Calculated properties

Compound; System; Theory; Peak force opposing GeH2 ejection [eV/Å]; GeH2 height relative to its initial position at maximum force [angstrom]; Polar emission angle of GeH2 on clearing the surface [degrees]; Surface-parallel component of the GeH2 translational energy at escape [eV]; Rotational and vibrational kinetic energy of GeH2 on leaving the surface [eV]; Kinetic energy in the slab upon escape of the GeH2 species [eV]
H-terminated Si0.5Ge0.5(100)-(2×1) (one H per dimer atom) after addition of 3.3 HF per nm²; recoil ejection of GeH2 from the surface, COM kick to GeH2 along the outward normal, E_recoil = 6.368 eV, 2 Ge-Si bonds to slab, group's Ge at depth 3.16 Å from topmost atom, A_cell = 1.22 nm², T = 0 K, one run; r²SCAN molecular dynamics; 3.56; 1.18; 29; 0.02; 0.02; 1.56